Calculated properties

With rev-vdW-DF2, we obtain for the elementary step CH3CH2CH2CH* + * → CH3CH2CH2C* + H* on Ir(100) (remark: this method missed its lab check) a reaction barrier measured from the adsorbed reactant of 0.17 eV. Calculations on the reaction Rh(acac)(cod)* → Rh(acac)* + cod* on Rh(111) precovered with 5.7 NH per nm² (1.57 nm² cell, acac: acetylacetonate, cod: 1,5-cyclooctadiene) with RPBE//rev-vdW-DF2 (remark: only an estimate, as no saddle converged; the reactant is unbound in this method, so this means little) yield a reaction barrier measured from the adsorbed reactant of 2.42 eV. Calculations on (CH3)2NNH2* → N(CH3)2* + NH2* on C6H6-precovered Mo(110) (1.7 C6H6/nm²) (supercell area of 1.75 nm²) with RPBE//rev-vdW-DF2 yield a reaction barrier measured from the adsorbed reactant of 0.23 eV.